DFT results

## D019 MoCo$_{3}$, under uniaxial strain of -1% in the [1$\bar{1}$00] direction
r2SCAN results
theoretical E$_{gap}$: 0.00 eV

## Cd6S2SeTe3 (Cm), -2% biaxial strain in the (001) plane
WC results
theoretical E$_{gap}$: 0.20 eV

## Cd$_{2}$SnSe$_{3}$S (Cm), uniaxial ε_[001] = +3.6%, ε$_{⊥}$ = 0
B3PW91 results
theoretical E$_{gap}$: 2.40 eV

## S8O (Pca21), at 4 GPa
LDA results
theoretical E$_{gap}$: 1.85 eV